With ωB97M-V/SMD//B3LYP-D4, we obtain for InP cluster In(OH)2(H2O)-PH2, first transition state of aqueous In-P bond oxidation by H2O2 (6 further explicit waters, etchant at 1 mol/L, multistep oxidation; at this point: In-O forms and 2 H transfers) a Wiberg bond index of the In–P bond to the leaving group of 0.85, an IAO partial charge of the central In of 1.32 e, an IAO-derived partial atomic charge on the P being displaced of -0.32 e and a forming-bond In–O Wiberg index of 0.16.